{"formula": "Zn6VNb", "sg": "P4/mmm, no. 123", "xc": "SevenNet-0 (machine-learned potential)", "E_f [eV per atom]": -0.10}
{"formula": "Mn3Ru3Ge2", "sg": "Amm2", "xc": "PBE", "E_f [eV per atom]": -0.03}